Crystal	Symmetry	Case	Method	Remark	Result
amorphous Ga-Zn mixed oxide with a molar Ga-to-Zn ratio of 5:1	-	O atom (bonded to 2 Ga and 1 Zn; 2.86 Å from the defect) at an O vacancy with two H 2.7 and 4.2 Å away (charge +2; as one H on metal and a hydroxyl; the missing O was bonded to 3 Ga; the metals nearest to the vacant site are Ga at 2.0 Å, Ga at 2.1 Å, Ga at 2.4 Å, Ga at 2.8 Å and Ga at 3.4 Å)	DFT-r2SCAN	such values missed their lab check; a learned potential made the glass	nuclear quadrupole coupling constant C_Q of ¹⁷O 6.09 MHz; electric field gradient asymmetry parameter 0.36
adsorbate-free hexagonal La2O3(0001)	-	band of the antisymmetric C-H stretch of CH3 bonded to N (the lower in wavenumber of 2 such; one mode per cell) at the reacting site after the step SiMe3(NMe2) → SiMe3* + NMe2*, simulation cell of 1.2 nm²	DFT-PBEsol	not checked against measurements; the product may have lower forms	infrared intensity per cell for polarization perpendicular to the surface 17 km/mol
surface formed by adsorbing 3.5 O per nm² on clean NiSi(010) (Miller indices in the Pnma cell whose shortest axis is b)	-	removal of one surface atom as SiO(g), cell area 1.13 nm²	rev-vdW-DF2//r2SCAN+rVV10	not checked against measurements; a rebuilt layer, which a real surface needn't reach; an upper bound; the starting surface has a lower form	lowest removal energy found among the sites, with any ligands supplied by the surface 4.12 eV
cluster of 2 Mg atoms on the 2×1-reconstructed Si(100) surface with one H adsorbed on each dimer atom	-	lowest in energy among the flat-lying isomers	r2SCAN+rVV10	-	smallest Mg-Mg separation within the cluster 3.11 Å; d_min(H_surf) 2.87 Å; net Bader charge of the cluster 1.26 e; total Hirshfeld spin moment of the cluster 0.0 μB; cluster adhesion energy referenced to the unrelaxed gas-phase cluster in its supported shape (positive means bound) 0.84 eV
TiN (titanium(III) nitride)	Fm-3m, no. 225	vacancy-mediated Hf diffusion, substitutional on the Ti site, paired with V_Ti	RPBE on r2SCAN geometries	not checked against measurements; activation energies built on it missed their lab check	activation energy for migration in three dimensions 4.39 eV; energy of the highest solute–vacancy exchange transition state above the lowest-energy solute–vacancy pair 4.39 eV
chlorine-passivated Si0.5Ge0.5(100)-2×1 surface (one Cl on each dimer atom)	-	C atom (in C2H5Zn; bonded to 2 H, C and Zn) of reacted ZnEt2 (split into C2H5ClZn (with Cl from the slab, on Cl) and C2H5 (on Ge)), coverage = 0.82/nm2	r2SCAN ΔSCF on r2SCAN+rVV10 geometries	its lab check passed, but had no case like this; one random arrangement of the alloy; other products may be lower	binding energy Eb of the carbon 1s level with respect to the vacuum level of the surface without adsorbates (calibrated to one measured line) 289.27 eV
GaAs (gallium monoarsenide)	-	vacant Ga site neighboring a substitutional Se impurity at the As site, charge -2, atom: Se with 3 Ga at 2.48 Å, part of the defect	DFT-r2SCAN	-	net Bader charge on Se in the ground state -0.67 e
wurtzite AlN	P63mc	O on N's site next to O on N's site, charge -2, C1 symmetry, local vibrational mode: the only one, mainly a stretch of Al-O	PBEsol at r2SCAN's lattice	may lie within the host's longitudinal optical band	harmonic wavenumber 922 1/cm
reaction HCl* → Cl* + H* on Ru/Si-terminated CsCl-type RuSi(110) precovered with 3.1 Cl per nm²	-	A = 0.97 nm²	rev-vdW-DF2	-	Cl-H bond length in the transition state (breaking bond) 1.47 Å; imaginary frequency of the transition state (magnitude, rigid slab) 293 1/cm; net Bader charge of the adsorbate at the transition state -0.14 e; ΔZPE‡ (forward) -0.10 eV
Mo at the Σ5 (210)[001] symmetric tilt grain boundary in fcc Cu	-	substituting for Cu, 1.17 solute atoms per nm²	LDA + Landauer transport	the same calculation in r2SCAN missed its lab check on pure metals' clean boundaries; what a magnetic solute adds depends strongly on the functional; the functionals differ on the solute's moment; may not be converged; its magnetic state is unsure	increase in resistance-area product over the clean boundary 0.334 fΩ m²; specific resistance 0.470 fΩ m²; R̄ 35.3 %; ballistic Landauer conductance per unit area 0.7509 ×10¹⁵ S/m²
α-aluminium oxide	R-3c, no. 167	substitutional N impurity at the O site neighboring a substitutional Mg impurity at the Al site, charge +2, C1 symmetry, atom: the defect's Mg, with 5 O and 1 N as neighbours	DFT-r2SCAN	-	on-site IFC along the stiffest principal axis (rest of the lattice fixed) 25.2 eV/Å²; middle eigenvalue of the on-site force-constant matrix with all other atoms held fixed 13.3 eV/Å²; on-site IFC (softest axis, other atoms fixed) 12.7 eV/Å²
Re(0001) whose terrace holds 3.8 F atoms per nm²	-	etch step *ReF4 + *F → ReF5(g) (the Re is an adatom, and takes F from the terrace), cell area 1.05 nm²	transition-state theory on rev-vdW-DF2//r2SCAN+rVV10	not checked against measurements; the products lie above the transition state	base-10 logarithm of the rate constant over the barrier, in s⁻¹, at 25 °C -2.9; base-10 logarithm of the rate constant over the barrier, in s⁻¹, at 250 °C 3.5; base-10 logarithm of the rate constant over the barrier, in s⁻¹, at 600 °C 6.9
amorphous In-Ga-Zn oxide (In:Ga:Zn = 5:1:3)	-	O atom (neighbours Zn at 2.02 Å (which has 5 O), In at 2.03 Å (5 O), In at 2.05 Å (6 O)), defect-free, quenched sample 5, 1 eV broadening, energy scale calibrated to ZnO's measured peak	LAK with a full core hole on r2SCAN geometries	not checked against measurements; a learned potential made the glass	peak absorption cross section at the oxygen K edge (1st peak out of 3) 0.96 Mb; O K-edge XAS intensity at the top of peak 2 of 3 (as a cross section) 0.77 Mb; σ_abs at the 3rd of 3 O K-edge peaks 0.55 Mb
HfZrO4 (hafnium zirconate)	Pc, no. 7	substitutional Y impurity at the Hf site neighboring a substitutional Mg impurity at the Hf site, polar orthorhombic phase, Hf and Zr in alternate (001) planes, charge 0, spin 1/2, about C1 symmetry, nucleus: Zr with 7 O at 2.05 to 2.27 Å, 2.09 Å from the atom with the most spin	r2SCAN on HSE06 geometries	a lower, rearranged state exists; the isotropic part lacks core polarization; in a test radical the isotropic part was over 25% off the all-electron value	b(⁹¹Zr) (axial hf coupling, A∥ = a + 2b) 0.46 MHz
amorphous InGaZnO4 with 6.9 OH per nm²	-	band of the O-H stretch of weakly hydrogen-bonded OH bonded to Ga and W (one mode per cell) at the reacting site after the step O-H* + WF6 → O-WF5* + HF, 1.2 nm² cell	rev-vdW-DF2	one small patch, and a learned potential made the glass; the product may have lower forms	⟨d⟩ of the stretching bonds 0.982 Å
bond cleavage in HCHO* to yield CH2* and O* on Mo(110) with an acetylacetonate adlayer of 2.3 ligands nm⁻²	-	1.75 nm² cell, acac: acetylacetonate	harmonic transition-state theory on rev-vdW-DF2	this method missed its lab check on clean surfaces' barriers; the layer rearranges into a lower form than its reference; the layer has a lower arrangement that the search missed	base-10 logarithm of the per-site reverse rate constant in s⁻¹ at 300 °C and unit coverages -6.7
ZrI(ads) → Zr(ads) + I(ads) on Si-terminated ZrSi2(021) in the c < a < b axis setting	-	-	harmonic transition-state theory on rev-vdW-DF2	this method missed its lab check on barriers	200 °C forward rate constant, log10(k/s⁻¹) 1.1; 300 °C forward rate constant, log10(k/s⁻¹) 3.0; 400 °C forward rate constant, log10(k/s⁻¹) 4.4; base-10 logarithm of the per-site reverse rate constant in s⁻¹ at 300 °C and unit coverages 7.0
amorphous In-Zn oxide (In:Zn = 1:1)	-	O atom (bonded to 3 In and 1 Zn; 2.49 Å from the defect) at interstitial H (charge -1; as a hydroxyl; nearest metals In at 2.5 Å, In at 2.7 Å, In at 2.8 Å, In at 2.8 Å and In at 3.1 Å)	LAK on r2SCAN geometries	such values missed their lab check; a learned potential made the glass; it may ionize in a larger cell; metals trap two of the electrons, and in HSE06 such forms are almost never as stable as charge +1	nuclear quadrupole coupling constant C_Q of ¹⁷O -1.66 MHz
amorphous Ga-Zn mixed oxide with a molar Ga-to-Zn ratio of 1:1	-	Zn atom (bonded to 3 O and 1 H; to 4 O without the defect; 1.77 Å from the defect) at an O vacancy holding two H (charge 0; as two H on metals; the missing O was bonded to 1 Ga and 2 Zn; nearest metals Ga at 1.8 Å, Zn at 2.0 Å, Zn at 2.1 Å, Zn at 2.8 Å and Zn at 3.7 Å)	LAK on r2SCAN geometries	such values missed their lab check; a learned potential made the glass	nuclear quadrupole coupling constant C_Q of ⁶⁷Zn -19.6 MHz
adjacent substitutional niobium (on the tungsten site) and carbon (on the sulfur site) in free-standing monolayer 2H-WS2	-	-	rev-vdW-DF2	not checked against measurements	binding energy Eb (energy cost of separating the pair) for neutral defects -0.05 eV
aqueous-phase silicon–oxygen bond cleavage by OH⁻ in hydrogen silsesquioxane modeled as the SiH3–OSiH3 cluster	-	3 additional explicit H₂O, etchant at 1 mol L⁻¹, associative reaction path	ωB97M-V/C-PCM//B3LYP-D4	this method missed its lab check	activation free energy at 25 °C (largest rise from the reactants or any earlier minimum) 30.6 kJ/mol; decadic logarithm of the Eyring–Polanyi rate per bond in s⁻¹ at 25 °C with etchant at 1 mol dm⁻³ 7.4
an extra S atom in amorphous Ti35Si22N43	-	in one cell, at the most stable site, with nearby atoms Ti 2.44, Ti 2.48, Ti 2.51, Ti 2.56, N 2.72, Ti 2.77 Å away, without zero-point energy	RPBE on rescaled r2SCAN geometries	not checked against measurements; the glass itself settled at a site, which makes this unsure; a most stable site has a host atom moved to another place, and a lower one may have been missed; a learned potential made the glass	solution energy per atom at the most stable site relative to triplet S2 gas -1.58 eV
HfO2	Pca21	Al on Hf's site next to Ta on Hf's site, charge +1, spin 1/2, about C1 symmetry, nucleus: Al with 6 O at 1.91 to 1.99 Å, part of the defect, 1.95 Å from the atom with the most spin	DD-PBE0 on HSE06 geometries	the electron may be partly the host's own; the isotropic part lacks core polarization	isotropic component of the aluminum-27 hyperfine interaction -26.0 MHz; ²⁷Al anisotropic hyperfine constant b (A∥ = a + 2b) 0.88 MHz
Al(CH3)3* → Al(CH3)2* + CH3* on the (111) face of Al3Sc, Al/Sc-terminated, with 5.2 I nm⁻² preadsorbed	-	A = 1.16 nm²	rev-vdW-DF2	this method missed its lab check on clean surfaces' barriers; the layer rearranges into a higher form than its reference, and a lower one may exist	forward activation barrier from the adsorbed reactant 0.49 eV; activation energy of the reverse reaction from the separately adsorbed products 0.72 eV; Ea,app (from the gas-phase reactant) -0.08 eV